DFT results

[r2SCAN meta-GGA] TiRh, (001) surface slab, thickness of about 8 Å, with substitution of the outermost Rh by Ni: work function = 4.13 eV
[HSE06 hybrid DFT] trigonal La3Cu8Zn [P3m1], neutral Cu vacancy (next to 6 Cu, 5 La and 1 Zn), 36-atom supercell: near-Fermi-level density of states (DOS, window half-width ≈ 0.4 eV) = 0.444 states/eV per atom
[DFT (PBEsol)] HfRhNi4 [F-43m], Cu substituting for Rh, 1 in 4: near-Fermi-level density of states (DOS, window half-width ≈ 0.4 eV) = 1.182 states/eV per atom
[HISS] monoclinic potassium manganese trichloride [P2_1/m], (010) face, thickness t = 7.8 Å (remark: not the ground state): maximum atom-resolved spin moment = 4.562 μB
[DFT (PBEsol)] rhombohedral La2BiTe [R-3m], P atom occupying a Te lattice site, substituted fraction x = 1/7: ΔE_sub = 0.17 eV
[DD-RSH-CAM] triclinic LiMoS2 [P-1]: calculated maximum bandgap in the neighbourhood of the Fermi energy = 1.630 eV, calculated energy of the lowest unoccupied state relative to the highest occupied state = 1.630 eV
[r2SCAN meta-GGA] hexagonal Mo2GaB [P6_3/mmc]: unit-cell parameter a = 3.141 angstrom, length of lattice vector c = 12.70 angstrom
[DFT (PBEsol)] cubic Ba2CoVO6 [Fm-3m] (remark: doubtful: the run may have ended in a false, metastable or unconverged electronic or spin state): D_calc = 6.688 g/cm3, mean nearest-neighbour distance = 2.084 angstrom, unit-cell parameter a = 7.815 angstrom, average bond length from Ba to its 12 closest atoms = 2.763 angstrom
[r²SCAN+D3(BJ)] hexagonal disodium peroxide [P6_3/mmc], neutral Na vacancy (site 2 of 2), O-rich case, periodic cell with 32 atoms: energy of formation = 0.55 eV
[r²SCAN+rVV10] Y2Fe3Al [P63/mmc], (10-10) surface, 13.4 Å film: work function = 3.04 eV
[HSE06 hybrid DFT] hexagonal Hf3Rh2NiGa3 [P-62m], (10-10) face, thickness t = 6.1 Å (remark: doubtful: it includes the strain energy of another functional's geometry): surface energy γ = 2.26 J/m2
[SevenNet-0 (machine-learned potential)] tetragonal CeRu4Sn6 [I-42m], (001) face, thickness t = 14.6 Å: surface energy γ = 0.78 J/m2
[DFT (PBEsol)] monoclinic Ru8PbB9 [Cc], middle pair (remark: doubtful: the cell, or its vacuum, may be too small for this result): pair association energy (negative favors association) = 0.146 eV
[DFT-LDA] In2Se [P-3m1], (10-11) surface, 8.9 Å film: calculated Eg = 0.00 eV
[rev-vdW-DF2] V5Al [Cmmm], (100) surface, 8.6 Å film (remark: doubtful: it includes the strain energy of another functional's geometry): surface energy γ = 2.59 J/m2
[HSE06 hybrid DFT] SrPd2GaSi [P4/nmm], Sb substituting for Si, 1 in 8 (remark: doubtful: it includes the strain energy of another functional's geometry): ΔE_sub = -0.37 eV